Simulation summary

BiVO4 (#65) | DFT (PBE) | shear modulus (VRH average): 59.65 GPa | Hill-averaged Young's modulus: 158.0 GPa | Poisson's ratio (Voigt–Reuss–Hill average): 0.324 | polycrystalline longitudinal elastic wave velocity vl: 5.794 km/s | transverse elastic wave velocity in the polycrystal: 2.956 km/s | Debye temperature derived from elastic moduli: 418.0 K